[MACE-MPA-0 (machine-learned potential)] ruthenium nickel aluminum silicide (Ru2Ni3Al2Si3) (space group Amm2): average volume per atom = 12 Å³/atom
[r²SCAN] LaPt2Ni3 (space group P6/mmm): electronic density of states near the Fermi level (within about 0.4 eV) = 0.777 states/eV per atom, spin polarization P close to the Fermi level = -44.66 %, polycrystalline shear modulus in the Voigt-Reuss-Hill approximation = 63.94 GPa, Hill-averaged Young's modulus = 169.1 GPa, single-crystal elastic constant C11 = 232.2 GPa, single-crystal elastic constant C12 = 128.2 GPa
[HSE06+D3(BJ)] NbV2S6 (space group Cm): maximum local spin moment = 1.217 μ_B
[r²SCAN] Ta-Ni compound TaNi5 (space group C2/m), (100) surface, 3.8 Å film: mean NN distance = 2.406 angstrom, slab thickness between the outermost nuclei = 2.367 angstrom, shortest interatomic contact = 2.367 angstrom
[DFT-LDA] beta-BiTaO4, Hf dopant on a Bi site (site 2 of 2), 1 in 4 (remark: doubtful): total spin moment per cell = 0.002 μ_B, maximum local spin moment = 0.000 μ_B
[HSE] fcc Au: electronic density of states near the Fermi level (within about 0.4 eV) = 0.244 states/eV per atom
[GGA-PBEsol] gamma′-Ni3Al, Ge dopant on an Al site, 25% Ge: electronic density of states near the Fermi level (within about 0.4 eV) = 0.923 states/eV per atom, spin polarization P close to the Fermi level = -19.71 %, total spin moment per cell = 2.167 μ_B, maximum local spin moment = 0.196 μ_B
[GGA-PBEsol] La-Rh-Zn compound LaRh2Zn5 (space group Immm): B0 = 91 GPa
[GGA-PBEsol] Ba2TaAs3 (space group Cmcm) (remark: without LO-TO splitting): ω_max(Γ) = 250 cm^-1
[GGA-PBEsol] aluminum gallium carbide (Al3Ga5C6) (space group Pm) (remark: doubtful: two programs disagree under PBEsol): strong-absorption onset (α = 10 μm⁻¹) = 2.716 eV
[r²SCAN] CaGe2O5 (space group Pbam), Cu substituting for Ge (5-fold site), 1 in 8: total spin moment per cell = 1 μ_B, maximum local spin moment = 0.509 μ_B
[rev-vdW-DF2] Rb2KAt3(11-20) (space group P-3m1), 10.4 Å film: conduction band minimum below the vacuum level = 2.6 eV
[SOGGA] La2Ir3AgGa4 (space group P-4m2): electronic density of states near the Fermi level (within about 0.4 eV) = 0.701 states/eV per atom
[MGGAC] indium gallium sulfide (InGaS2) (space group C2/c), (001) surface, 11.9 Å film: ionization energy = 5.2 eV
[GGA-PBEsol] magnesium cadmium zinc telluride (MgCd2Zn3Te6) (space group Pmm2), neutral Zn vacancy (site 2 of 3), 24-atom cell, from the pure elements: formation energy = 2.4 eV
[HISS] Ti-Ta-Bi compound Ti2TaBi (space group P4/mmm), (110) surface, 9.8 Å film (remark: doubtful: it includes the strain energy of another functional's geometry): surface energy per unit area = 1.4 J m-2